First-principles data

When Li on Al's site next to Sc on Al's site in wurtzite AlN (space group P63mc) (charge +1, spin 3/2, about Cs symmetry, nucleus: Sc with 4 N at 2.03 to 2.08 Å, part of the defect, 3.02 Å from the atom with the most spin) is calculated with r²SCAN on HSE06 geometries (remark: not checked against measurements), the eQV_zz/h at the ⁴⁵Sc nucleus is -10.1 MHz.
We ran HSE06 on r²SCAN+rVV10 geometries on tetragonal Hf0.5Zr0.5O2:Si,Ce (P42/nmc, 6.25% Si and 6.25% Ce relative to all cations) (no applied stress, one SQS realization with cell contents Hf14Zr14Si2Ce2O64) (remark: not checked against measurements; the tetragonal cell is distorted, and is tetragonal only on average) and found that its HOMO energy relative to the polar Pca2_1 phase, anion-aligned is -0.12 eV and its ΔEC relative to the polar Pca21 phase (aligned at the anions) is -0.22 eV.
We ran HSE06-D3(BJ)//r²SCAN+rVV10 on the reaction O-H* + SiMeCl3 → O-SiMeCl2* + HCl (first ligand exchange) on hydroxylated monoclinic HfO2(-111), with 2.3 terminal OH and 2.3 bridging OH per nm² (lateral cell size 1.31 nm²) and found that its calculated pre-reaction bandgap of the thin slab with surface states included is 5.93 eV, its top of the slab's occupied states referenced to vacuum before the step is -7.75 eV, its E_LUMO of the slab vs. vacuum (before the step) is -1.82 eV, its calculated energy gap of the reacted thin slab including surface states once any gaseous product has left is 5.92 eV, its highest occupied level of the slab relative to the vacuum level after the reaction and removal of any gaseous product is -7.83 eV and its slab ε_LUMO referenced to the vacuum level (after the step, any evolved gas removed) is -1.91 eV.
When TiSi2 (space group P6222) (C40 structure, in tension along [2-1-10], other stresses relaxed) is calculated with RPBE, the tensile Cauchy stress σ at a strain of 1% is 2.82 GPa, the tensile Cauchy stress σ at a strain of 2.5% is 6.71 GPa, the tensile Cauchy stress σ at a strain of 5% is 12.3 GPa, the tensile Cauchy stress σ at a strain of 7.5% is 16.6 GPa, the tensile Cauchy stress σ at a strain of 10% is 19.9 GPa and the tensile Cauchy stress σ at a strain of 12.5% is 22.0 GPa.
When aqueous [Ru(C3H4N2)2(H2O)4]²⁺ (octahedral, singlet, ligand bound by 2 ring N, protonated at ring N ×2; ligand, in any protonation state: imidazole) is calculated with B3LYP-D4/C-PCM with no outer waters, the highest harmonic vibrational frequency is 3813 cm^-1.
When CH2CF2 adsorbed on the Rh (100) facet is calculated with detailed balance with unit sticking on optB88-vdW//rev-vdW-DF2 (remark: the same calculation in rev-vdW-DF2 missed its lab check on binding energies), the log10 of the thermal desorption rate constant k_des in s⁻¹ at 200 °C is 2.2, the log10 of the thermal desorption rate constant k_des in s⁻¹ at 300 °C is 4.7 and the log10 of the thermal desorption rate constant k_des in s⁻¹ at 400 °C is 6.4.
We ran HISS on N on Si's site near the interface of SiO2 on Si(001) (8.9 Å into the Si from interface 1, at a site bonded to 4 Si) (remark: one site in one model; shallow levels aren't counted) and found that its thermodynamically stable charge state with the Fermi level at the Si valence band maximum is 1 e and its stable charge state with the Fermi level at the conduction band minimum of Si is -1 e.
When an O atom (bonded to 3 In and 1 Zn at 1.96 to 2.21 Å) in amorphous In-Zn oxide (In:Zn = 2:1) (defect-free, quenched sample 4) is calculated with LAK on r²SCAN geometries (remark: such values missed their lab check; a learned potential made the glass), the C_Q (e²qQ/h) of ¹⁷O is 1.73 MHz.
We ran LAK on r²SCAN geometries on an H atom (neighbours Ga at 1.52 Å (which has 4 O); nearest O at 2.35 and 2.52 Å) at an O vacancy with one H 2.5 Å away (charge 0; as H on metal; the missing O was bonded to 3 Ga; the metals nearest to the vacant site are Ga at 1.8 Å, Ga at 1.8 Å, Ga at 2.5 Å, Ga at 3.1 Å and Ga at 3.4 Å) in Ga2O3 (amorphous) (remark: not checked against measurements; a learned potential made the glass; this form is never the stable one in HSE06) and found that its isotropic hyperfine coupling a_iso(¹H) is 31.4 MHz, its ¹H hyperfine coupling tensor principal component (smallest in magnitude) is 29.2 MHz, its A_mid(¹H) (hyperfine principal value of intermediate magnitude) is 30.1 MHz and its largest-magnitude principal value of the ¹H hyperfine tensor is 34.8 MHz.
When O loss from adsorbed HCOOH to give CHOH* and O* on Ir(111) after preadsorption of 1.9 C5H5 per nm² (lateral cell area: 1.61 nm²) is calculated with r²SCAN+rVV10//rev-vdW-DF2 (remark: the same calculation in rev-vdW-DF2 missed its lab check on clean surfaces' barriers; the layer has a lower arrangement that the search missed), the activation energy (Ea) relative to the adsorbed reactant state is 0.79 eV and the activation barrier for the back reaction starting from separately adsorbed products is 0.69 eV.
We ran r²SCAN+rVV10 on Ba-substituted polar orthorhombic Hf0.5Zr0.5O2 with Ba on 6.25% of cation sites and 3.12% of the O sites vacant to compensate it (0% biaxial strain relative to the polar phase's (111) plane, lowest-energy orientation for this phase, one Hf15Zr15Ba2O62 SQS cell) and found that its cell volume normalised by the number of cation sites is 34.12 Å3 and its (σxx + σyy)/2 with z along the plane normal, tensile positive is -0.2 GPa.
We ran r²SCAN+rVV10 on the reaction O-H* + CoCl2(tmeda) → O-CoCl(tmeda)* + HCl (first ligand exchange; tmeda = tetramethylethylenediamine) on α-cristobalite SiO2(101) with single silanols (one OH per surface Si) at 4.9 per nm² (lateral cell area of 1.63 nm²) (remark: the saddle may be that of another motion) and found that its transition-state interatomic distance of the H–Cl bond made in the reaction is 1.43 Å, its transition-state interatomic distance of the Co–O bond made in the reaction is 1.90 Å, its TS bond length of the O–H bond that is cleaved is 1.37 Å, its TS bond length of the Co–Cl bond that is cleaved is 2.50 Å and its minimum possible magnitude of the imaginary frequency at the saddle point is 98 cm^-1.
When an iron-on-vanadium substitution (Fe_V) in NV2 (space group P-31m, no. 162) (chemical potentials bounded by the elemental phases or spontaneous vacancy formation, competing compounds not considered) is calculated with PBEsol on r²SCAN geometries (remark: not checked against measurements), the heat of solution of bulk iron at the V-rich limit is 1.70 eV and the heat of solution of bulk iron at the N-rich limit is 0.01 eV.
We ran RPBE + a Boltzmann size-effect model on Au2InLu2 (space group P4/mbm, no. 127) ((111) surface orientation, [10-1] transport direction, no grain boundaries, purely diffuse surface scattering) (remark: not checked against measurements; its bulk resistivity comes from a calculation that missed its lab check; the phonons aren't converged; the lattice has imaginary phonons at 295 K in one or more functionals) and found that its thin-film resistivity at 295 K and 5 nm thickness is 76.2 μΩ-cm, its thin-film resistivity at 295 K and 10 nm thickness is 62.1 μΩ-cm and its thin-film resistivity at 295 K and 20 nm thickness is 55.3 μΩ-cm.
We ran rev-vdW-DF2//r²SCAN+rVV10 on F-passivated Si(111) slab, one F per top Si atom, with 10.4 F per square nanometre adsorbed on it (A = 1.15 nm² per surface cell) (remark: a rebuilt layer, which a real surface needn't reach; r2SCAN+rVV10 missed its lab check on level shifts) and found that its E_vac(modified) − E_vac(unmodified), each relative to the potential deep in the slab is -0.31 eV.
We ran RPBE on AsIn (space group F-43m, no. 216) (one-dimensional strain normal to (100), laterally clamped) (remark: not checked against measurements) and found that its uniaxial-strain ideal strength σ_ideal at the first Cauchy stress maximum is 11.5 GPa and its engineering tensile strain at peak stress is 36 %.
We ran r²SCAN on a Zn atom (bonded to 4 O; 3.86 Å from the defect) at interstitial H (charge -1; as H on metal; nearest metals Zn at 1.7 Å, Zn at 1.8 Å, Zn at 2.3 Å, Zn at 2.4 Å and Zn at 2.7 Å) in amorphous Ga-Zn oxide (Ga:Zn = 1:1) (remark: not checked against measurements; a learned potential made the glass; usually not the lowest form at this charge; includes a lasting rearrangement of the glass; without the cell's charged background, about 0.2 eV higher per unit of positive charge; with the core hole its sign may differ) and found that its initial-state Zn 1s core-level shift (CLS) from the mean Zn binding energy in the defect-free film is -0.36 eV and its change in the atom's initial-state Zn 1s binding energy on introducing the defect is 0.20 eV.
When randomly placed Ag atoms on Al sites in CuAl2 (space group I4/mcm) (2.9 per 100 lattice sites, or 4% of the Al sites, atoms at rest, averaged over directions) is calculated with PBEsol + Kubo-Greenwood, the ρ_res is 8.5 μΩ-cm and the ρ_res/c (c = defect concentration) is 3.0 μΩ cm per % of sites.
We ran r²SCAN on interstitial carbon (C) at the coincident interface between N-terminated wurtzite AlN(000-1) and Al3Sc(111) (area per solute 1.16 nm², supercell with 4:13 surface cells, rotation angle 13.9°, in-plane strains in AlN of 3.2% and 3.2%) (remark: this method missed its lab check; an idealized interface, with no sites tried inside the AlN; the conductor would break within itself first; the fracture surfaces are metastable) and found that its Rice-Wang change in work of separation per solute atom, solute on the Al3Sc fracture surface (negative if embrittling) is 0.41 eV and its change in work of separation per unit area, solute on the Al3Sc fracture surface is 0.06 J/m².
When the gas-phase oxidative-addition pathway from MoI4 + CH4 to MoH(CH3)I4 is calculated with ωB97X-D3(BJ), the Hirshfeld charge on Mo in the product is 0.42 e.
When a scandium-on-gallium substitution (Sc_Ga) in luzonite AlAs4Ga3 (atomically ordered alloy, each species in equilibrium with its pure elemental phase) is calculated with rev-vdW-DF2 with HSE06 band edges (remark: not checked against measurements), the ΔHf (EF = E_VBM + Eg/2) is -0.46 eV and the energetically most favorable charge state, Fermi level halfway between VBM and CBM is 0.00 e.
We ran transition-state theory on r²SCAN+rVV10 on the reaction Zn-O + H2 → Zn-H + H-O of one molecule with one Zn-O bond in amorphous ZnSnO3 (at one 2.07 Å bond picked for a low transition state, with the attacked Zn bonded to 4 O, and the leaving O to 3 Zn and 1 Sn at angles of 97°, 111° and 125° to the bond) (remark: not checked against measurements; a learned potential made the glass; other bonds change too; may be several orders of magnitude too high; the search is unsure in glasses with a metal; reducing the cations instead may be far more favourable; no tunnelling or back reaction) and found that its base-10 logarithm of the unimolecular rate constant in s⁻¹ for reaction of the pre-reactive complex at 25 °C is 7.5.
When the splitting of adsorbed N2 into 2 adsorbed nitrogen atoms on the ruthenium (10-15) surface carrying 8.9 NH species per square nanometer (lateral cell area: 1.35 nm²) is calculated with r²SCAN+rVV10//rev-vdW-DF2 (remark: the same calculation in rev-vdW-DF2 missed its lab check on clean surfaces' barriers; the layer rearranges into a higher form than its reference, and a lower one may exist; the barrier may be too high, as the path starts above the reactants' lowest state), the activation barrier for the back reaction starting from separately adsorbed products is 1.21 eV.
When a defect pair of nitrogen at an interstitial site and a vacant osmium site (N_i–Va_Os) in AlOs (space group Pm-3m, no. 221) is calculated with r²SCAN, the defect relaxation volume (216-site supercell) is 5.2 Å3, the nearest defect atom–Al distance is 1.82 Å, the N defect to vacant-site-center distance is 2.19 Å and the net atomic charge of the N defect atom from Bader analysis is -1.77 e.
When gaseous PH(NH2) (name: amidohydridophosphorus) is calculated with binary-encounter-Bethe (BEB) theory on G0W0 levels//ωB97X-D3(BJ) (remark: not checked against measurements; a structure keeps a stray imaginary mode), the incident electron energy at maximum ionization cross section is 64 eV.
When manganese hopping between interstitial positions in AlCTa2 (space group P63/mmc, no. 194) is calculated with optB86b-vdW on r²SCAN geometries, the magnetic moment of the manganese atom in the minimum-energy configuration is 1.59 Bohr magnetons.
When a defect pair of a titanium-on-hafnium substitution and an yttrium-on-hafnium substitution (Ti_Hf–Y_Hf) in zircon-type HfO4Si (charge 0, spin 1/2, about C1 symmetry, nucleus: O with 1 Si at 1.67 Å, 1 Ti at 2.04 Å and 1 Hf at 2.69 Å, 2.21 Å from the atom with the most spin) is calculated with DD-PBE0 on HSE06 geometries, the ¹⁷O hyperfine coupling (Axx + Ayy + Azz)/3 is -67.4 MHz, the anisotropic ¹⁷O hyperfine coupling constant b (A∥ = a + 2b) is -69.5 MHz, the ¹⁷O CQ is 7.37 MHz and the net unpaired spin inside the atomic Voronoi polyhedron is 0.427 electrons.
We ran PBEsol on the band of the Ga-O stretch of OH bonded to Ga (4 modes per cell) at the reacting site after the step O-H* + MoO2Cl2 → O-MoO2Cl* + HCl on GaAs(110) with all Ga on-top sites singly occupied by OH and all As on-top sites by H (A_cell = 1.4 nm²) (remark: the product may have lower forms) and found that its average interatomic distance in the bonds that stretch is 1.818 Å.
We ran LAK on r²SCAN geometries on the O atom (of those within 4 Å) whose 1s level changes most at interstitial H (charge -1) in a-InZnO (In:Zn = 1:2) (remark: such values missed their lab check; a learned potential made the glass; some sites may ionize in a larger cell; some sites aren't minima in HSE06; some sites include a lasting rearrangement of the glass; most sites probably have a lower form) and found that its ¹⁷O NMR quadrupolar coupling magnitude abs(C_Q), averaged over the 8 sites with 1 O–In and 3 O–Zn bonds each is 2.37 MHz.
When the first transition state in the aqueous oxidation of the Si-Si bond of Si(OH)3-SiH2PH2 (a cluster model of phosphorus-doped silicon) by HO2⁻ (3 further explicit waters, etchant at 1 mol/L, multistep oxidation; at this point: Si-O forms) is calculated with ωB97M-V/SMD//B3LYP-D4, the Wiberg bond order between the central Si and the leaving Si is 0.87, the net atomic charge of the silicon centre from intrinsic atomic orbitals is 1.53 e, the q_IAO(leaving Si) is 0.29 e and the forming-bond Si–O Wiberg index is 0.18.
When Al(CH3)3F* → Al(CH3)2F* + CH3* on Mo(321) is calculated with harmonic transition-state theory on RPBE//rev-vdW-DF2 (remark: a bond is so stretched that an adsorbate may be little more than its pieces), the base-10 logarithm of the forward reaction rate constant in s⁻¹ at 200 °C is 12.8, the base-10 logarithm of the forward reaction rate constant in s⁻¹ at 300 °C is 12.8 and the base-10 logarithm of the forward reaction rate constant in s⁻¹ at 400 °C is 12.8.
When a Zn atom (with a share of the trapped electrons; neighbours O at 2.01, 2.16 and 2.20 Å; nearest metal Zn at 2.39 Å; 2.74 Å from the defect) at interstitial H (charge -1; as a hydroxyl; nearest metals Zn at 2.3 Å, Zn at 2.5 Å, Ga at 2.6 Å, Ga at 2.6 Å and Zn at 2.7 Å) in a-In–Ga–Zn–O with cation ratio In:Ga:Zn = 1:3:6 is calculated with HSE06 ΔSCF on r²SCAN geometries (remark: not checked against measurements; a learned potential made the glass; it may ionize in a larger cell; metals trap two of the electrons, and in HSE06 such forms are almost never as stable as charge +1; without the cell's charged background, about 0.2 eV higher per unit of positive charge), the Zn 2p BE shift vs. mean Zn BE of the defect-free film is -0.23 eV.